Q: What does DFT-HSE06 give for the complex formed by a substitutional Au impurity and Cr at an interstitial site (Au_Si–Crᵢ) in diamond cubic silicon (space group No. 227) (charge -1, spin 2, about Cs symmetry, nucleus: Si with 4 Si at 2.32 to 2.44 Å and 1 Cr at 2.49 Å, 2.49 Å from the atom with the most spin, mean of 2 alike) (remark: sensitive to the k-mesh; the isotropic part lacks core polarization)?
A: The smallest-magnitude principal value of the ²⁹Si hyperfine tensor is 7.49 MHz, the intermediate-magnitude principal value of the ²⁹Si hyperfine tensor is 8.53 MHz and the ²⁹Si A-tensor eigenvalue of greatest magnitude is 11.4 MHz.

Q: What does DFT-HSE06 give for Mg on Si's site next to interstitial O in 4H-SiC (space group P63mc) (4H polytype, charge -1, spin 1/2, on the quasi-cubic site of Si, about Cs symmetry, nucleus: Si with 1 O at 1.63 Å and 3 C at 1.84 to 1.85 Å, 2.63 Å from the atom with the most spin) (remark: the isotropic part lacks core polarization)?
A: The smallest-magnitude principal value of the ²⁹Si hyperfine tensor is -52.8 MHz, the intermediate-magnitude principal value of the ²⁹Si hyperfine tensor is -52.8 MHz and the ²⁹Si A-tensor eigenvalue of greatest magnitude is -65.4 MHz.